DFT results

gas-phase ligand exchange Al(CH3CH(CH3)O)(CH3)2 + AlCl3 → Al(CH3)2Cl + Al(CH3CH(CH3)O)Cl2
functional: ωB97M-V//ωB97X-D3(BJ)
remark: not checked against measurements
ΔH of reaction at 298 K: -15.6 kJ mol⁻¹
reaction Gibbs energy ΔrG at 100 °C and 1 bar: -14.0 kJ mol⁻¹
reaction Gibbs energy ΔrG at 200 °C and 1 bar: -13.5 kJ mol⁻¹
reaction Gibbs energy ΔrG at 300 °C and 1 bar: -13.0 kJ mol⁻¹
reaction Gibbs energy ΔrG at 400 °C and 1 bar: -12.4 kJ mol⁻¹

reaction CH3N(CH2)CH3* + O* → CH3N(CH)CH3* + OH* on the Ru(0001) surface
functional: harmonic transition-state theory on RPBE//rev-vdW-DF2
log10 of the forward rate constant in s⁻¹ at 200 °C, per site at unit coverages: -1.1
log10 of the forward rate constant in s⁻¹ at 300 °C, per site at unit coverages: 1.4
log10 of the forward rate constant in s⁻¹ at 400 °C, per site at unit coverages: 3.2
log10 of the reverse reaction rate per site in s⁻¹ at unit coverages and 300 °C: 4.6

substrate-free HfO2 film 7 cation layers thick, cut parallel to the (110) plane of the monoclinic P21/c crystal, bare
functional: r2SCAN+rVV10
remark: the same calculation in HSE06 missed its lab check; the k-mesh can miss a band edge
ionization energy from the bulk VBM at the surface with the higher vacuum level: 6.27 eV
E_vac − E_VBM(bulk) on the side with the lower vacuum level: 6.21 eV

K + Tc system (two neutral atoms in free space), lowest electronic state found, relative to the separate atoms
functional: scalar-relativistic MP2
remark: not checked against measurements; less sure, as one determinant describes the pair poorly
energy relative to the separated atoms at R = 2.4 Å: 0.549 eV
energy relative to the separated atoms at R = 2.6 Å: 0.055 eV

decomposition of H2O* to OH* + H* over aluminum-terminated RuAl(100) with preadsorbed oxygen (20.5 atoms/nm²), 1.07 nm² cell
functional: harmonic transition-state theory on rev-vdW-DF2
remark: this method missed its lab check on clean surfaces' barriers; the layer has a lower arrangement that the search missed; the barrier may be too high, as the path starts above the reactants' lowest state; the surface itself rearranges; the layer rearranges into a higher form than its reference, and a lower one may exist; may include a further rebuilding of the surface
log10(sr) at 300 °C, with sr the reactive sticking coefficient without blocking by the layer: -10.8

GeSi3 (space group P-4m2), Ag on Ge's site, an ordered alloy
functional: DD-RSH-CAM
remark: this method missed its lab check on levels
ZPL for capture of a valence-band hole (initial charge state -1): 0.58 eV
Franck–Condon relaxation energy on hole trapping by the -1 charge state: 0.12 eV
average phonon energy ⟨ħω⟩ for hole trapping at a defect of charge -1: 30 meV
lower-bound estimate of the Huang–Rhys parameter S for hole trapping in charge state -1: 4.1
ΔEb (classical, nonradiative hole capture, q = -1): 0.41 eV
luminescence band maximum for radiative capture of a hole by the defect with charge -1: 0.45 eV

180° (10-10) domain wall in the R3c phase of LiNbO3, the X wall, at +2% biaxial strain across the polar axis
functional: LDA on r2SCAN+rVV10 geometries
remark: not checked against measurements; the cell's two walls differ
domain wall energy density: 124.9 mJ/m²
Peierls energy barrier for one-step translation of the whole domain wall: 12.5 mJ/m²

gas-phase reaction [Ga(CF3)3]2 → 2 Ga(CF3)3
functional: a collision-limit estimate on PBE0-D3(BJ)
remark: not checked against measurements; the dimer is a loose pair; at the collision or kT/h limit
upper-limit estimate of log10(k∞ / s⁻¹) at T = 300 °C: 13.1
upper-limit estimate of log10(k∞ / s⁻¹) at T = 400 °C: 13.1